DFT results

[r2SCAN+U] Cr(SeO3)F (P-1): largest local spin moment inside an integration sphere = 2.40 Bohr magnetons
[r²SCAN] PtPdNiCr (I-4m2): largest local spin moment inside an integration sphere = 3.07 Bohr magnetons
[r²SCAN] Ir6RhMn (P4/mmm): largest local spin moment inside an integration sphere = 3.39 Bohr magnetons
[r²SCAN] Al11FeCa (C2/m): largest local spin moment inside an integration sphere = 1.84 Bohr magnetons